Calculated properties

formula, case, theory, remark, result
α-cristobalite SiO2(101) with 4.9 Q³ silanols/nm², "O atom (in C4H8O; bonded to C, and to Si of the surface) of reacted butanal (turned into C4H9O2 (with OH from the slab, on Si)), 0.61 nm⁻² coverage", PBEsol ΔSCF on r2SCAN+rVV10 geometries, "its lab check passed, but had no case like this; other products may be lower", "core-level O 1s binding energy (from the vacuum level of the adsorbate-free surface, calibrated to one measured line) 537.81 eV; core-level O 1s binding-energy shift (relative to the substrate's own line) -0.13 eV"
gas-phase dissociative ionization e⁻ + Hhfac → CF3C(OH)CHCO⁺ + CF3 + 2 e⁻, parent molecule: hexafluoroacetylacetone (enol), ωB97M-V//ωB97X-D3(BJ), -, thermochemical threshold energy at 0 K 10.62 eV
the reaction Mo(Cp)* → Mo* + (Cp)* on Si-terminated Mo3Si(110), -, optB88-vdW//rev-vdW-DF2, the same calculation in rev-vdW-DF2 missed its lab check, activation barrier from the adsorbed reactant 2.50 eV
amorphous-phase Ga2O3, "Ga atom (neighbours O at 1.81, 1.85, 1.85 and 1.87 Å; nearest metal Ga at 2.90 Å; 4.75 Å from the defect) at an O vacancy holding one H (charge 0; as H on metal; the missing O was bonded to 3 Ga; nearest metals Ga at 1.7 Å, Ga at 1.8 Å, Ga at 2.1 Å, Ga at 3.4 Å and Ga at 3.4 Å)", DFT (r2SCAN), a learned potential made the glass; this form is never the stable one in HSE06, net s spin on the atom (in its PAW sphere) 0.002 electrons; net p spin on the atom (in its PAW sphere) 0.003 electrons; net d spin on the atom (in its PAW sphere) 0.001 electrons
amorphous indium gallium zinc oxide with an atomic ratio of In:Ga:Zn = 2:1:1, "O atom (bonded to 1 In, 1 Ga and 1 Zn; 2.96 Å from the defect) at interstitial H (charge -1; as H on metal; nearest metals Zn at 1.6 Å, In at 1.8 Å, In at 3.2 Å, In at 3.4 Å and Ga at 3.5 Å)", DFT (r2SCAN), "not checked against measurements; a learned potential made the glass; usually not the lowest form at this charge; includes a lasting rearrangement of the glass; without the cell's charged background, about 0.2 eV higher per unit of positive charge; with the core hole its sign may differ", initial-state O 1s binding-energy shift (relative to its element's mean in the defect-free film) -0.38 eV; initial-state O 1s binding-energy shift (relative to the same atom without the defect) 0.00 eV
amorphous indium gallium zinc oxide with an atomic ratio of In:Ga:Zn = 1:4:1, "O atom (neighbours Ga at 1.81 Å (which has 3 O), Zn at 2.00 Å (5 O), Ga at 2.06 Å (5 O); 3.2 Å from the defect) at an O vacancy holding one H (charge 0; as H on metal; the missing O was bonded to 3 Ga; nearest metals Ga at 1.8 Å, Ga at 2.0 Å, Ga at 2.3 Å, In at 2.9 Å and Zn at 3.1 Å)", DFT (r2SCAN), not checked against measurements; a learned potential made the glass; the structure isn't a minimum in HSE06; this form is never the stable one in HSE06, isotropic ¹⁷O hyperfine coupling -56.2 MHz; principal ¹⁷O hyperfine value (smallest in size) -37.5 MHz; principal ¹⁷O hyperfine value (middle in size) -37.7 MHz; principal ¹⁷O hyperfine value (largest in size) -93.4 MHz
gas-phase reaction SbH2(OEt) → SbH2(OH) + C2H4, -, PBE0-D3(BJ), not checked against measurements, activation enthalpy at 298 K (one step) 248.4 kJ/mol; activation entropy at 298 K and 1 bar (one step) 13 J/(mol K)
CO2 on Ru(10-15), -, rev-vdW-DF2, this method missed its lab check on binding energies, harmonic free energy of adsorption at 10 Pa (200 °C) -0.03 eV; harmonic free energy of adsorption at 10 Pa (300 °C) 0.22 eV; harmonic free energy of adsorption at 10 Pa (400 °C) 0.46 eV